Relaxed structures from a DFT study of AlH3(N(CH3)3) adsorbed on Mo(110) precovered with 8.0 Cl per nm²

They can include metastable forms and reference structures, such as a clean host or a free molecule. Learned potentials proposed many of the starting structures, and made any amorphous part.

A slab (AlC3Cl9H12Mo64N), relaxed in rev-vdW-DF2 with the first 32 atoms held:
90
Lattice="10.9074 0 0 -3.6358 10.2836 0 0 0 27.5" pbc="T T F"
Mo 0 0 6
Mo 2.727 0 6
Mo 5.454 0 6
Mo 8.181 0 6
Mo -0.909 2.571 6
Mo 1.818 2.571 6
Mo 4.545 2.571 6
Mo 7.272 2.571 6
Mo -1.818 5.142 6
Mo 0.909 5.142 6
Mo 3.636 5.142 6
Mo 6.363 5.142 6
Mo -2.727 7.713 6
Mo 0 7.713 6
Mo 2.727 7.713 6
Mo 5.454 7.713 6
Mo 0.909 1.285 8.226
Mo 3.636 1.285 8.226
Mo 6.363 1.285 8.226
Mo 9.089 1.285 8.226
Mo 0 3.856 8.226
Mo 2.727 3.856 8.226
Mo 5.454 3.856 8.226
Mo 8.181 3.856 8.226
Mo -0.909 6.427 8.226
Mo 1.818 6.427 8.226
Mo 4.545 6.427 8.226
Mo 7.272 6.427 8.226
Mo -1.818 8.998 8.226
Mo 0.909 8.998 8.226
Mo 3.636 8.998 8.226
Mo 6.363 8.998 8.226
Mo 6.372 5.15 10.397
Mo 9.053 5.168 10.414
Mo 8.176 7.701 10.398
Mo 1.824 10.279 10.417
Mo 0.001 0.016 10.483
Mo 2.72 0.001 10.461
Mo 8.169 0.014 10.499
Mo 1.804 2.581 10.498
Mo 4.542 2.577 10.461
Mo 7.289 2.567 10.459
Mo 10 2.56 10.482
Mo 0.919 5.145 10.482
Mo 3.621 5.136 10.483
Mo 0.009 7.698 10.458
Mo 2.71 7.719 10.5
Mo 5.464 7.706 10.482
Mo 3.644 1.28 12.504
Mo -0.113 3.936 12.507
Mo 4.635 6.368 12.534
Mo 6.449 8.932 12.534
Mo 5.416 3.868 12.586
Mo 8.037 3.876 12.562
Mo -0.976 6.556 12.562
Mo -1.842 9.03 12.585
Mo 6.321 1.268 12.676
Mo 0.911 9.043 12.676
Mo 3.588 9.032 12.658
Mo 9.102 1.254 12.773
Mo 1.851 6.426 12.773
Mo 7.304 6.405 12.789
Mo 0.841 1.284 12.864
Mo 2.706 3.921 12.864
H 2.424 2.143 13.755
H -0.262 1.789 14.22
H 1.864 4.793 14.221
Cl 4.792 0.467 14.591
Cl 7.707 2.368 14.558
Cl 3.506 7.19 14.573
Cl 0.336 7.37 14.559
Cl 5.296 9.724 14.573
Al 1.059 3.108 14.815
Cl 4.461 3.967 14.842
Cl -2.252 9.899 14.843
Cl -0.744 4.382 15.123
Cl 7.248 6.445 15.119
H 2.547 0.961 16.561
H 3.579 2.42 16.554
N 1.496 2.8 16.77
H 0.15 1.161 16.926
H 2.591 4.616 16.924
C 2.701 1.948 17.008
H -0.572 2.762 17.288
H 0.841 4.762 17.286
C 0.319 2.134 17.407
C 1.73 4.132 17.406
H 2.851 1.848 18.096
H 0.529 1.983 18.478
H 1.942 3.985 18.477

A slab (AlC3Cl9H12Mo64N), relaxed in rev-vdW-DF2 with the first 32 atoms held:
90
Lattice="10.9074 0 0 -3.6358 10.2836 0 0 0 27.5" pbc="T T F"
Mo 0 0 6
Mo 2.727 0 6
Mo 5.454 0 6
Mo 8.181 0 6
Mo -0.909 2.571 6
Mo 1.818 2.571 6
Mo 4.545 2.571 6
Mo 7.272 2.571 6
Mo -1.818 5.142 6
Mo 0.909 5.142 6
Mo 3.636 5.142 6
Mo 6.363 5.142 6
Mo -2.727 7.713 6
Mo 0 7.713 6
Mo 2.727 7.713 6
Mo 5.454 7.713 6
Mo 0.909 1.285 8.226
Mo 3.636 1.285 8.226
Mo 6.363 1.285 8.226
Mo 9.089 1.285 8.226
Mo 0 3.856 8.226
Mo 2.727 3.856 8.226
Mo 5.454 3.856 8.226
Mo 8.181 3.856 8.226
Mo -0.909 6.427 8.226
Mo 1.818 6.427 8.226
Mo 4.545 6.427 8.226
Mo 7.272 6.427 8.226
Mo -1.818 8.998 8.226
Mo 0.909 8.998 8.226
Mo 3.636 8.998 8.226
Mo 6.363 8.998 8.226
Mo 0.012 0.004 10.43
Mo -0.908 2.595 10.448
Mo 7.27 2.585 10.423
Mo 0.895 5.145 10.447
Mo 2.743 7.705 10.429
Mo 4.528 10.277 10.427
Mo 5.457 0.003 10.466
Mo 1.835 2.566 10.467
Mo 4.559 2.567 10.452
Mo -1.809 5.144 10.509
Mo 3.649 5.144 10.496
Mo 6.377 5.13 10.484
Mo -2.724 7.709 10.46
Mo -0.019 7.708 10.494
Mo 5.431 7.695 10.471
Mo -0.91 10.28 10.456
Mo 9.037 1.323 12.535
Mo 2.706 3.857 12.539
Mo 0.958 8.982 12.519
Mo 6.308 8.998 12.548
Mo 0.906 1.322 12.623
Mo 6.355 1.291 12.626
Mo 4.526 6.464 12.629
Mo 3.675 1.277 12.688
Mo 0.027 3.829 12.694
Mo 5.545 3.769 12.676
Mo -0.91 6.434 12.651
Mo 1.838 6.411 12.679
Mo 7.305 6.426 12.652
Mo 8.201 3.808 12.771
Mo 3.602 9.039 12.755
Mo -1.827 9.07 12.773
H -2.504 10.268 14.017
H 8.967 1.401 14.371
H 6.223 8.898 14.37
Cl 5.813 5.569 14.531
Cl 3.843 3.015 14.569
Cl 0.423 5.559 14.583
Cl -2.211 7.305 14.609
Cl 3.226 7.305 14.616
Cl -0.041 9.79 14.613
Al 10.239 0.308 14.664
Cl 6.691 0.233 14.829
Cl 0.639 2.325 15.006
Cl 8.405 3.875 15.136
H 6.292 8.1 16.428
H 4.772 9.038 16.497
H -2.479 9.221 16.678
N 6.544 10.205 16.656
H 8.474 1.154 16.948
C 5.784 8.945 16.91
H 1.219 0.687 17.05
H 10.036 1.976 17.198
C -2.984 10.045 17.2
C 9.486 1.043 17.358
H 5.728 8.774 17.997
H -3.042 9.814 18.276
H 9.433 0.816 18.436

A slab (AlC3Cl9H12Mo64N), relaxed in rev-vdW-DF2 with the first 32 atoms held:
90
Lattice="10.9074 0 0 -3.6358 10.2836 0 0 0 27.5" pbc="T T F"
Mo 0 0 6
Mo 2.727 0 6
Mo 5.454 0 6
Mo 8.181 0 6
Mo -0.909 2.571 6
Mo 1.818 2.571 6
Mo 4.545 2.571 6
Mo 7.272 2.571 6
Mo -1.818 5.142 6
Mo 0.909 5.142 6
Mo 3.636 5.142 6
Mo 6.363 5.142 6
Mo -2.727 7.713 6
Mo 0 7.713 6
Mo 2.727 7.713 6
Mo 5.454 7.713 6
Mo 0.909 1.285 8.226
Mo 3.636 1.285 8.226
Mo 6.363 1.285 8.226
Mo 9.089 1.285 8.226
Mo 0 3.856 8.226
Mo 2.727 3.856 8.226
Mo 5.454 3.856 8.226
Mo 8.181 3.856 8.226
Mo -0.909 6.427 8.226
Mo 1.818 6.427 8.226
Mo 4.545 6.427 8.226
Mo 7.272 6.427 8.226
Mo -1.818 8.998 8.226
Mo 0.909 8.998 8.226
Mo 3.636 8.998 8.226
Mo 6.363 8.998 8.226
Mo 10.899 0.008 10.421
Mo -0.916 2.596 10.445
Mo 4.545 2.566 10.427
Mo 7.263 2.576 10.413
Mo 6.367 5.143 10.431
Mo -2.727 7.72 10.442
Mo -0.914 10.282 10.447
Mo 4.519 10.282 10.444
Mo 1.825 2.6 10.48
Mo -1.813 5.145 10.485
Mo 0.915 5.136 10.49
Mo 3.681 5.11 10.466
Mo -0.02 7.727 10.524
Mo 2.735 7.707 10.486
Mo 5.428 7.695 10.477
Mo 1.818 10.275 10.485
Mo 1.941 6.341 12.513
Mo 0.839 1.31 12.585
Mo 3.597 1.251 12.619
Mo 6.355 1.282 12.62
Mo 9.028 1.329 12.583
Mo 5.532 3.782 12.604
Mo 8.172 3.865 12.618
Mo 7.307 6.495 12.617
Mo 6.316 9.055 12.578
Mo 2.705 3.805 12.719
Mo -0.871 6.448 12.693
Mo 4.584 6.458 12.706
Mo 0.911 8.948 12.685
Mo -1.912 9.06 12.693
Mo -0.034 3.879 12.8
Mo 3.605 9.025 12.808
H 0.94 1.298 14.445
H 9.012 1.34 14.439
H 6.369 8.947 14.426
Cl 4.19 2.83 14.538
Cl 6.012 5.389 14.513
Cl 0.8 7.141 14.498
Al 10.409 0.343 14.625
Cl -2.275 7.321 14.587
Cl -0.37 9.987 14.556
Cl 6.544 0.282 14.843
Cl 1.409 4.08 14.839
Cl 9.186 4.052 14.822
Cl 3.879 7.574 14.824
N 10.456 0.284 16.639
H -2.527 9.126 16.72
H 1.65 0.549 16.773
H 9.185 1.974 16.829
H 0.021 2.352 16.762
H 5.986 8.616 16.761
H 4.794 9.944 16.76
C 5.777 9.627 17.134
C -2.75 10.124 17.118
C 10.18 1.653 17.159
H 5.777 9.628 18.236
H -2.749 10.089 18.22
H 10.227 1.641 18.261

A slab (AlC3Cl9H12Mo64N), relaxed in rev-vdW-DF2 with the first 32 atoms held:
90
Lattice="10.9074 0 0 -3.6358 10.2836 0 0 0 27.5" pbc="T T F"
Mo 0 0 6
Mo 2.727 0 6
Mo 5.454 0 6
Mo 8.181 0 6
Mo -0.909 2.571 6
Mo 1.818 2.571 6
Mo 4.545 2.571 6
Mo 7.272 2.571 6
Mo -1.818 5.142 6
Mo 0.909 5.142 6
Mo 3.636 5.142 6
Mo 6.363 5.142 6
Mo -2.727 7.713 6
Mo 0 7.713 6
Mo 2.727 7.713 6
Mo 5.454 7.713 6
Mo 0.909 1.285 8.226
Mo 3.636 1.285 8.226
Mo 6.363 1.285 8.226
Mo 9.089 1.285 8.226
Mo 0 3.856 8.226
Mo 2.727 3.856 8.226
Mo 5.454 3.856 8.226
Mo 8.181 3.856 8.226
Mo -0.909 6.427 8.226
Mo 1.818 6.427 8.226
Mo 4.545 6.427 8.226
Mo 7.272 6.427 8.226
Mo -1.818 8.998 8.226
Mo 0.909 8.998 8.226
Mo 3.636 8.998 8.226
Mo 6.363 8.998 8.226
Mo 8.154 0.001 10.444
Mo 10.898 0.014 10.424
Mo 4.541 2.556 10.398
Mo 7.263 2.585 10.422
Mo 6.367 5.14 10.436
Mo -2.723 7.731 10.418
Mo 2.724 0 10.457
Mo 1.82 2.599 10.483
Mo 9.982 2.604 10.455
Mo 0.914 5.135 10.494
Mo 3.678 5.109 10.459
Mo 9.087 5.146 10.502
Mo -0.012 7.726 10.521
Mo 2.742 7.703 10.487
Mo 5.431 7.697 10.471
Mo 1.822 10.267 10.483
Mo 1.947 6.338 12.516
Mo 6.352 1.247 12.619
Mo 0.827 1.317 12.58
Mo 3.623 1.296 12.619
Mo 9.005 1.341 12.588
Mo 5.416 3.685 12.583
Mo 7.375 6.598 12.601
Mo 6.3 9.072 12.576
Mo 2.69 3.81 12.739
Mo 8.128 3.9 12.655
Mo 4.617 6.436 12.676
Mo -0.844 6.454 12.708
Mo 0.912 8.945 12.676
Mo -1.917 9.029 12.685
Mo -0.064 3.896 12.812
Mo 3.638 9.002 12.814
H 0.932 1.305 14.446
H 8.989 1.334 14.446
Cl 6.189 5.261 14.37
H 6.393 8.956 14.421
Cl 0.843 7.174 14.514
Cl -0.395 10.004 14.507
Al 10.401 0.357 14.626
Cl 4.164 2.853 14.602
Cl -2.253 7.326 14.628
Cl 6.533 0.214 14.835
Cl 9.216 4.026 14.84
Cl 1.392 4.099 14.839
Cl 3.972 7.498 14.832
N 10.458 0.288 16.641
H -2.515 9.141 16.703
H 1.65 0.567 16.765
H 0.011 2.358 16.78
H 6.001 8.614 16.754
H 4.801 9.933 16.767
H 9.178 1.968 16.852
C 5.787 9.621 17.135
C -2.743 10.135 17.11
C 10.176 1.651 17.174
H 5.792 9.615 18.237
H -2.736 10.092 18.212
H 10.228 1.629 18.276

A slab (AlC3Cl9H12Mo64N), relaxed in rev-vdW-DF2 with the first 32 atoms held:
90
Lattice="10.9074 0 0 -3.6358 10.2836 0 0 0 27.5" pbc="T T F"
Mo 0 0 6
Mo 2.727 0 6
Mo 5.454 0 6
Mo 8.181 0 6
Mo -0.909 2.571 6
Mo 1.818 2.571 6
Mo 4.545 2.571 6
Mo 7.272 2.571 6
Mo -1.818 5.142 6
Mo 0.909 5.142 6
Mo 3.636 5.142 6
Mo 6.363 5.142 6
Mo -2.727 7.713 6
Mo 0 7.713 6
Mo 2.727 7.713 6
Mo 5.454 7.713 6
Mo 0.909 1.285 8.226
Mo 3.636 1.285 8.226
Mo 6.363 1.285 8.226
Mo 9.089 1.285 8.226
Mo 0 3.856 8.226
Mo 2.727 3.856 8.226
Mo 5.454 3.856 8.226
Mo 8.181 3.856 8.226
Mo -0.909 6.427 8.226
Mo 1.818 6.427 8.226
Mo 4.545 6.427 8.226
Mo 7.272 6.427 8.226
Mo -1.818 8.998 8.226
Mo 0.909 8.998 8.226
Mo 3.636 8.998 8.226
Mo 6.363 8.998 8.226
Mo 1.796 2.562 10.445
Mo 4.548 2.572 10.411
Mo 0.905 5.143 10.446
Mo 3.637 5.166 10.446
Mo -3.617 10.278 10.448
Mo 5.444 0.009 10.461
Mo 8.165 0.011 10.455
Mo -0.909 2.574 10.472
Mo 7.261 2.578 10.464
Mo -1.815 5.141 10.468
Mo 6.381 5.165 10.485
Mo 0.002 7.71 10.467
Mo 2.724 7.713 10.473
Mo 5.464 7.696 10.451
Mo 8.144 7.737 10.468
Mo -0.926 10.257 10.48
Mo 9.109 1.245 12.53
Mo -0.996 6.488 12.51
Mo 3.674 8.999 12.534
Mo 3.606 1.312 12.593
Mo 2.723 3.86 12.56
Mo 5.413 3.876 12.609
Mo 6.287 9.051 12.635
Mo 0.887 1.343 12.736
Mo 6.305 1.328 12.702
Mo 0.007 3.85 12.718
Mo 8.168 3.858 12.727
Mo 1.823 6.424 12.714
Mo 4.486 6.428 12.735
Mo 7.291 6.362 12.7
Mo -1.752 9.001 12.696
Mo 0.902 9.01 12.726
H 3.449 1.236 14.415
H 2.712 3.862 14.412
Cl 8.013 2.041 14.548
H 5.404 4.034 14.454
Cl 0.175 5.658 14.458
Cl 5.984 7.412 14.529
Cl -3.174 9.884 14.528
Al 4.113 2.852 14.617
Cl 2.55 9.78 14.56
Cl 8.015 5.179 14.842
Cl 3.112 6.541 14.841
Cl -0.397 8.698 14.838
Cl 0.354 2.602 14.86
H 5.858 1.402 16.618
N 4.2 2.731 16.622
H 3.52 0.716 16.696
H 6.283 3.141 16.676
H 2.232 1.949 16.787
H 4.531 4.819 16.821
H 2.818 4.32 16.895
C 5.585 2.377 17.042
C 3.249 1.694 17.115
C 3.838 4.056 17.2
H 5.632 2.326 18.142
H 3.29 1.657 18.216
H 3.903 4.006 18.299

A slab (AlC3Cl9H12Mo64N), relaxed in rev-vdW-DF2 with the first 32 atoms held:
90
Lattice="10.9074 0 0 -3.6358 10.2836 0 0 0 27.5" pbc="T T F"
Mo 0 0 6
Mo 2.727 0 6
Mo 5.454 0 6
Mo 8.181 0 6
Mo -0.909 2.571 6
Mo 1.818 2.571 6
Mo 4.545 2.571 6
Mo 7.272 2.571 6
Mo -1.818 5.142 6
Mo 0.909 5.142 6
Mo 3.636 5.142 6
Mo 6.363 5.142 6
Mo -2.727 7.713 6
Mo 0 7.713 6
Mo 2.727 7.713 6
Mo 5.454 7.713 6
Mo 0.909 1.285 8.226
Mo 3.636 1.285 8.226
Mo 6.363 1.285 8.226
Mo 9.089 1.285 8.226
Mo 0 3.856 8.226
Mo 2.727 3.856 8.226
Mo 5.454 3.856 8.226
Mo 8.181 3.856 8.226
Mo -0.909 6.427 8.226
Mo 1.818 6.427 8.226
Mo 4.545 6.427 8.226
Mo 7.272 6.427 8.226
Mo -1.818 8.998 8.226
Mo 0.909 8.998 8.226
Mo 3.636 8.998 8.226
Mo 6.363 8.998 8.226
Mo 1.817 2.571 10.446
Mo 6.349 5.148 10.441
Mo 2.74 7.702 10.444
Mo 8.169 7.723 10.442
Mo 4.559 10.277 10.444
Mo 2.731 0.003 10.457
Mo 5.429 0.017 10.481
Mo -0.908 2.574 10.457
Mo 4.542 2.568 10.457
Mo 7.271 2.571 10.461
Mo -1.794 5.125 10.482
Mo 0.904 5.139 10.457
Mo 3.648 5.161 10.457
Mo 0 7.713 10.463
Mo 5.455 7.713 10.545
Mo 7.259 10.264 10.458
Mo 6.395 1.247 12.538
Mo 0.933 1.322 12.528
Mo 2.7 3.821 12.527
Mo 8.148 3.894 12.538
Mo -0.956 6.446 12.54
Mo 0.955 8.981 12.542
Mo 9.123 1.306 12.666
Mo 5.419 3.838 12.662
Mo 1.806 6.389 12.668
Mo 4.512 6.376 12.654
Mo 7.335 6.383 12.684
Mo -1.807 9.037 12.667
Mo 3.571 9.045 12.684
Mo 6.4 9.048 12.656
Mo 3.576 1.326 12.922
Mo 0.054 3.816 12.923
Cl 5.361 2.12 14.602
Cl 1.823 2.568 14.606
Cl 9.177 3.035 14.61
Cl 5.839 5.459 14.593
Cl 0.202 5.746 14.594
Cl 3.204 7.314 14.579
Cl 7.714 8.099 14.588
Cl -0.203 9.675 14.601
Cl 5.084 9.963 14.598
H 2.475 9.824 16.31
H 1.102 7.523 16.923
H 7.052 0.758 17.233
C 6.164 0.102 17.252
H 3.772 8.036 17.308
H 5.258 0.712 17.356
C 3.819 8.593 18.252
H 4.726 9.223 18.259
Al 0.925 8.24 18.355
H -0.229 9.362 18.447
N 2.605 9.434 18.384
H 3.857 7.883 19.088
H 7.173 0.554 19.692
H 1.186 7.334 19.658
C 2.65 10.182 19.662
H 5.377 0.506 19.756
H 2.692 9.47 20.495

A slab (AlC3Cl9H12Mo64N), relaxed in rev-vdW-DF2 with the first 32 atoms held:
90
Lattice="10.9074 0 0 -3.6358 10.2836 0 0 0 27.5" pbc="T T F"
Mo 0 0 6
Mo 2.727 0 6
Mo 5.454 0 6
Mo 8.181 0 6
Mo -0.909 2.571 6
Mo 1.818 2.571 6
Mo 4.545 2.571 6
Mo 7.272 2.571 6
Mo -1.818 5.142 6
Mo 0.909 5.142 6
Mo 3.636 5.142 6
Mo 6.363 5.142 6
Mo -2.727 7.713 6
Mo 0 7.713 6
Mo 2.727 7.713 6
Mo 5.454 7.713 6
Mo 0.909 1.285 8.226
Mo 3.636 1.285 8.226
Mo 6.363 1.285 8.226
Mo 9.089 1.285 8.226
Mo 0 3.856 8.226
Mo 2.727 3.856 8.226
Mo 5.454 3.856 8.226
Mo 8.181 3.856 8.226
Mo -0.909 6.427 8.226
Mo 1.818 6.427 8.226
Mo 4.545 6.427 8.226
Mo 7.272 6.427 8.226
Mo -1.818 8.998 8.226
Mo 0.909 8.998 8.226
Mo 3.636 8.998 8.226
Mo 6.363 8.998 8.226
Mo 1.817 2.571 10.45
Mo 6.349 5.148 10.442
Mo 2.739 7.703 10.444
Mo 8.169 7.724 10.443
Mo 4.558 10.276 10.444
Mo 2.73 0.004 10.456
Mo 5.429 0.017 10.481
Mo -0.908 2.575 10.46
Mo 4.543 2.567 10.455
Mo 7.273 2.571 10.462
Mo -1.794 5.125 10.482
Mo 0.906 5.139 10.461
Mo 3.649 5.161 10.459
Mo 0 7.712 10.462
Mo 5.454 7.713 10.545
Mo 7.258 10.264 10.46
Mo 6.393 1.247 12.539
Mo 0.94 1.318 12.531
Mo 2.709 3.815 12.531
Mo 8.144 3.895 12.54
Mo -0.956 6.45 12.542
Mo 0.954 8.981 12.539
Mo 9.12 1.307 12.667
Mo 5.42 3.835 12.666
Mo 1.806 6.391 12.666
Mo 4.512 6.375 12.655
Mo 7.335 6.385 12.684
Mo -1.809 9.036 12.668
Mo 3.572 9.044 12.684
Mo 6.397 9.049 12.658
Mo 3.583 1.321 12.918
Mo 0.059 3.816 12.927
Cl 5.361 2.106 14.609
Cl 1.776 2.6 14.606
Cl 9.181 3.036 14.603
Cl 5.843 5.455 14.587
Cl 0.198 5.759 14.608
Cl 3.207 7.316 14.586
Cl 7.712 8.102 14.586
Cl -0.202 9.67 14.605
Cl 5.069 9.965 14.592
H 2.34 8.471 17.136
H 0.561 8.251 17.282
H 5.693 0.598 17.404
H 3.916 0.363 17.549
C 1.506 8.305 17.84
C 4.861 0.41 18.106
H 1.659 7.358 18.375
H 4.804 1.225 18.838
N 1.43 9.412 18.819
H 3.549 9.645 18.934
H -1.359 9.062 19.013
C 2.687 9.471 19.601
H 2.824 8.523 20.136
Al -0.165 9.083 20.102
H 6.254 0.002 20.332
H 0.27 7.668 20.726
H 3.587 0.106 21.029

A slab (Cl9Mo64), relaxed in rev-vdW-DF2 with the first 32 atoms held:
73
Lattice="10.9074 0 0 -3.6358 10.2836 0 0 0 27.5" pbc="T T F"
Mo 0 0 6
Mo 2.727 0 6
Mo 5.454 0 6
Mo 8.181 0 6
Mo -0.909 2.571 6
Mo 1.818 2.571 6
Mo 4.545 2.571 6
Mo 7.272 2.571 6
Mo -1.818 5.142 6
Mo 0.909 5.142 6
Mo 3.636 5.142 6
Mo 6.363 5.142 6
Mo -2.727 7.713 6
Mo 0 7.713 6
Mo 2.727 7.713 6
Mo 5.454 7.713 6
Mo 0.909 1.285 8.226
Mo 3.636 1.285 8.226
Mo 6.363 1.285 8.226
Mo 9.089 1.285 8.226
Mo 0 3.856 8.226
Mo 2.727 3.856 8.226
Mo 5.454 3.856 8.226
Mo 8.181 3.856 8.226
Mo -0.909 6.427 8.226
Mo 1.818 6.427 8.226
Mo 4.545 6.427 8.226
Mo 7.272 6.427 8.226
Mo -1.818 8.998 8.226
Mo 0.909 8.998 8.226
Mo 3.636 8.998 8.226
Mo 6.363 8.998 8.226
Mo 8.17 0.011 10.435
Mo 4.539 2.576 10.439
Mo 0.889 5.151 10.437
Mo 2.736 7.708 10.419
Mo -0.886 10.274 10.421
Mo 5.454 0.003 10.471
Mo 10.906 -0.001 10.462
Mo 1.822 2.564 10.465
Mo 7.276 2.564 10.464
Mo 9.991 2.573 10.47
Mo -1.816 5.141 10.492
Mo 6.362 5.133 10.48
Mo 3.641 5.159 10.498
Mo -2.705 7.707 10.454
Mo -0.011 7.7 10.503
Mo 5.447 7.716 10.486
Mo 2.687 3.855 12.535
Mo 0.954 8.992 12.53
Mo 6.368 9.031 12.534
Mo 0.979 1.193 12.556
Mo 6.32 1.344 12.569
Mo 7.271 6.407 12.637
Mo 4.491 6.495 12.65
Mo 3.631 1.292 12.724
Mo 9.083 1.273 12.706
Mo -0.007 3.846 12.674
Mo 5.504 3.792 12.684
Mo 8.176 3.818 12.729
Mo -0.922 6.396 12.673
Mo 1.804 6.416 12.688
Mo 3.666 9.026 12.689
Mo -1.85 9.055 12.694
Cl -0.126 1.976 14.548
Cl 5.764 5.597 14.525
Cl 7.453 0.496 14.575
Cl 3.716 3.011 14.607
Cl 0.398 5.488 14.603
Cl -2.279 7.397 14.564
Cl 3.167 7.422 14.606
Cl -0.063 9.852 14.604
Cl 8.246 3.805 15.081
